Fe6Ga2N (Fm-3m) was studied in MACE-MPA-0 (machine-learned potential) (remark: doubtful: the cell is unstable against strain in DFT), where its longitudinal sound velocity vl (polycrystalline) equals 5.627 km s⁻¹, its speed of sound (shear waves, polycrystal) equals 2.592 km s⁻¹ and its Debye characteristic temperature from elastic data equals 388.2 K.

Within PBEsol, MnTiSb2 (P-3m1) (fixed MnHfSb2 cell) is found to have a longitudinal sound velocity vl (polycrystalline) of 4.138 km s⁻¹, a speed of sound (shear waves, polycrystal) of 2.468 km s⁻¹ and a Debye characteristic temperature from elastic data of 293.2 K.

Ti2Pt6B (Fm-3m) was studied in MACE-MPA-0 (machine-learned potential), where its longitudinal sound velocity vl (polycrystalline) equals 3.986 km s⁻¹, its speed of sound (shear waves, polycrystal) equals 1.432 km s⁻¹ and its Debye characteristic temperature from elastic data equals 196.9 K.

CdCoO2 (P4/mmm) was studied in vdW-DF2, where its longitudinal sound velocity vl (polycrystalline) equals 5.024 km s⁻¹, its speed of sound (shear waves, polycrystal) equals 2.290 km s⁻¹ and its Debye characteristic temperature from elastic data equals 329.3 K.